DFT results

crystal; symmetry; method; remark; mean electron effective mass [electron masses]
monoclinic LiCdAlS3 (lithium cadmium aluminum sulfide); Cm, monoclinic; TASK; -; 0.38
rhombohedral YAlO3 (yttrium orthoaluminate); R32, rhombohedral; MS1; -; 0.52
GaVO4; Cmcm; LDA; -; 2.98
orthorhombic ThTeF2; Pmmn, orthorhombic; r2SCAN; doubtful; 3.46
trigonal KNaCu2Se2 (potassium sodium copper selenide); P-3m1, trigonal; TASK; -; 0.17
orthorhombic BaCaF4 (barium calcium fluoride); Cmcm, orthorhombic; PBEsol; -; 0.63
trigonal Ti2Sn3S10 (titanium tin sulfide); P-3m1, trigonal; optB88-vdW; -; 0.98
monoclinic In2CrN3 (indium chromium nitride); C2/m, monoclinic; HSE06; doubtful; 0.41
AgHfNbO5; C2/c; PBEsol; -; 0.52
orthorhombic GaAlS3 (gallium aluminum sulfide); Cmc21, orthorhombic; HSE06+D3(BJ); doubtful; 0.43
orthorhombic Ga2BP3; Imm2, orthorhombic; HISS; -; 0.32
monoclinic Tl2PbI2Cl2; Cm, monoclinic; AM05; -; 0.62
orthorhombic Sn6SiS6O2; Imm2, orthorhombic; rVV10; -; 0.48
trigonal Mg2CdP2 (magnesium cadmium phosphide); P3m1, trigonal; WC; -; 0.24
orthorhombic Cs2AuCl (cesium gold chloride); Cmcm, orthorhombic; SCAN+rVV10; -; 0.72
AlAsO4; I41/amd; vdW-DF-cx; -; 0.29